With r²SCAN+rVV10, we obtain for Td-WTe2(001) grown on orthorhombic SrH2(100) (remark: this method failed a lab check: work of separation) a W_sep of 0.288 J m-2.

With r²SCAN+rVV10, we obtain for rhombohedral CaCN2(01-12) grown on tetragonal CuGaS2(110) a W_sep of 1.02 J m-2, a shortest distance across the interface of 2.06 Å and an interface dipole of -2.06 eV.

With r²SCAN+rVV10, we obtain for tetragonal NbP(103) grown on monoclinic Cu2SiSe3(010) (remark: this method failed a lab check: work of separation) a W_sep of 0.954 J m-2.

Calculations on cubic GaSb(111)A grown on paraelectric BaAl2O4(0001) with r²SCAN+rVV10 yield a W_sep of 0.985 J m-2, a shortest distance across the interface of 1.96 Å and an interface dipole of 2.74 eV.